DFT results

At the HSE06 ΔSCF on r2SCAN+rVV10 geometries level, a B atom (bonded to 3 Cl, and to N of the surface) of intact adsorbed BCl3 on β-Si3N4(10-10) with 4.5 NH2 and 4.5 NH per nm² (coverage 0.76 per nm²) (remark: its lab check passed, but had no case like this) shows a B 1s binding energy (referenced to the vacuum level of the adsorbate-free surface, calibrated to one measured line) of 197.00 eV. According to HSE06 ΔSCF on r2SCAN+rVV10 geometries, a B atom (bonded to 3 F, and to N of the surface) of intact adsorbed BF3 on Si(100)-(2×1) with every dimer capped by one NH2 and one H, the NH2 groups aligned on one side of the row (surface coverage 0.85 nm⁻²) (remark: its lab check passed, but had no case like this) has a B 1s binding energy (referenced to the vacuum level of the adsorbate-free surface, calibrated to one measured line) of 197.98 eV. According to PBEsol ΔSCF on r2SCAN+rVV10 geometries, a B atom (in B2H6; bonded to 3 H, and to O of the surface) of reacted B2H6 (rearranged) on fluorinated ZnO(10-10) surface of wurtzite, 11.9 F per nm² (surface coverage 0.75 nm⁻²) (remark: its lab check passed, but had no case like this; the surface is metastable, as it has a lower form; other products may be lower) has a B 1s binding energy (referenced to the vacuum level of the adsorbate-free surface, calibrated to one measured line) of 196.66 eV. At the HSE06 ΔSCF level, an added B atom (bonded to 3 Si at 2.00 to 2.02 Å; 1.0 Å into the Si from the interface) at a Si dangling bond (backed by three Si, a model of the Pb1 centre) with B in place of the Si (charge -1; spin moment 1 μB; 1.0 Å into the Si from the interface) in a stack of SiO2 on (001)-oriented Si (remark: atoms' shifts narrowly missed their lab check; one small model of the interface; the mean of any spin-split line) shows a Si-VBM-referenced B 1s binding energy E_b with single-line calibration to experiment of 186.66 eV.